Calculated properties

At the r2SCAN+rVV10 level, the (010) surface of Y2PtSe (space group Cmcm) shows a surface energy of 0.63 J/m².

According to r²SCAN, Co6SrO11 (space group No. 194) (remark: the magnetic order is undecided) has a largest atomic moment of 2.62 μB, a magnetisation of 0.42 T and a lead of parallel spins over the best other order of 2 meV per magnetic atom.

According to r²SCAN, the Fe2Zr4N(210) surface (space group No. 227) has a surface energy of 2.19 J/m².

At the a search for surface states (r2SCAN) level, MgSiAsP (space group No. 24) (remark: may differ on a face or cut of like energy) shows a calculated reach of empty surface states into the gap of 0.34 eV, a calculated reach of filled surface states into the gap of 0.07 eV and a calculated part of the gap that surface states fill of 0.41 eV.